Computed values

cubic LaRh₃B (lanthanum rhodium boride) [Pm3̄m], aluminum dopant on a boron site, 12.5% Al; GGA-PBEsol; density of states within about 0.4 eV of the Fermi energy: 0.597 states/eV per atom
orthorhombic Sr₃Zn₂Sn₂ intermetallic [Immm]; GGA-PBEsol (remark: without LO-TO splitting); highest phonon wavenumber at q = 0 (without LO–TO splitting): 205 cm-1